When the (110) surface of AgAl in P4/mmm (10.1 Å film) is calculated with HSE06 hybrid DFT (remark: doubtful), the electronic DOS in a window of about ±0.2 eV centered on the Fermi energy is 0.314 states/eV per atom.